Simulation summary

[DFT-PBEsol] Cu2ZnZrSe4 (space group I-42m), sheared by +1.5% between the [001] and [100] axes: wavenumber of the lowest-lying optical phonon at the Brillouin zone centre (negative if imaginary) = 43.89 1/cm
[DFT-r2SCAN] NaInGeO4 (space group I-4): wavenumber of the lowest-lying optical phonon at the Brillouin zone centre (negative if imaginary) = 132.9 1/cm, ε_∞ (isotropic average) = 2.892, zero-frequency electronic refractive index (directional average) = 1.701, extraordinary minus ordinary refractive index = 0.068
[rigid-ion Morse (force field)] SiO2 (space group Pna21) (remark: doubtful): wavenumber of the lowest-lying optical phonon at the Brillouin zone centre (negative if imaginary) = -43.74 1/cm
[DFT-r2SCAN] GeZr2C3 (space group P3m1): wavenumber of the lowest-lying optical phonon at the Brillouin zone centre (negative if imaginary) = 43.99 1/cm
[SevenNet-l3i5 (machine-learned potential)] BaIrSiO6 (space group P312), ε_[11-20] = -1%, uniaxial: wavenumber of the lowest-lying optical phonon at the Brillouin zone centre (negative if imaginary) = 83.76 1/cm
[r2SCAN+D3(BJ)] ordered ZrPtSe3.5Te0.5 (space group P3m1), ε_[1-100] = +0.5%, uniaxial: wavenumber of the lowest-lying optical phonon at the Brillouin zone centre (negative if imaginary) = 19.18 1/cm
[MACE-MPA-0 (machine-learned potential)] Ni5Al (space group Cmmm), ε_[001] = -3%, uniaxial: wavenumber of the lowest-lying optical phonon at the Brillouin zone centre (negative if imaginary) = 156.3 1/cm
[DFT-PBEsol] AgAsSe (space group P-3m1): wavenumber of the lowest-lying optical phonon at the Brillouin zone centre (negative if imaginary) = 33.43 1/cm